rev-vdW-DF2 predicts that the point defect Hf_Sr in orthorhombic Sr2Pt3NiAl4 (space group C222, #21) (1 in 6) has an energy of substitution of 1.05 eV.
PET-MAD-S 1.6 (machine-learned potential) predicts that the neutral point defect Va_Nb (site 3 of 5) in monoclinic HfNb11 (space group C2/m, #12) (36-atom cell, Nb-rich) has a formation energy E_f of 2.67 eV.
r²SCAN predicts that the neutral point defect Va_K in trigonal KBaSb (space group P31m, #157) (27-atom cell, from the pure elements) has a formation energy E_f of 1.61 eV.
HSE predicts that BeZn2SSe2 (space group Imm2) has a unit-cell parameter a of 3.801 Å, a b-axis lattice constant of 3.825 Å, a c-axis lattice parameter of 16.45 Å, a density ρ of 4.580 g/cc, a mean distance to the closest neighbouring atom of 2.311 Å and a smallest interatomic separation of 2.193 Å.
HSE predicts that the neutral point defect Mg_Cu in cubic MgScNiCu (space group F-43m, #216) (32-atom cell) has an average DOS within approximately ±0.4 eV of the Fermi level of 0.524 states/eV per atom.
HSE12 predicts that the neutral point defect As_Se in monoclinic Sn4AsSeS2 (space group P2/m, #10) (32-atom cell) has an average DOS within approximately ±0.4 eV of the Fermi level of 0.271 states/eV per atom.
vdW-DF predicts that Cl substituting for O in NiC4N2H8O4 (space group C2/m) (1 in 8) (remark: doubtful: it includes the strain energy of another functional's geometry) has an energy of substitution of 3.03 eV.
SCAN gives a neutral Ta-on-Li antisite in Na2LiTaS4 (space group P-42m) (32-atom cell, from the pure elements) (remark: doubtful: it includes the strain energy of another functional's geometry) a formation energy E_f of 2.72 eV.
r²SCAN predicts that orthorhombic Ba2Ag3PdZn4 (space group C222, #21) has a bulk modulus B of 53 GPa.
HSE gives the (11-20) surface of NaGaSi (space group P63/mmc) (6.1 Å film) (remark: doubtful: it includes the strain energy of another functional's geometry) a surface energy σ of 0.94 J m-2.
SG4 predicts that Ge substituting for O (6-fold site) in T′-La2CuO4 (space group I4/mmm) (1 in 20) has an average DOS within approximately ±0.4 eV of the Fermi level of 0.145 states/eV per atom.
LAK gives the neutral point defect Va_La in tetragonal LaPd2O4 (space group I4_1/a, #88) (28-atom cell, from the pure elements) (remark: doubtful: it includes the strain energy of another functional's geometry) a formation energy E_f of 12.92 eV.